DFT results

[r2SCAN] NbN2 (space group C2/m): volume per atom = 11.7 Å^3/atom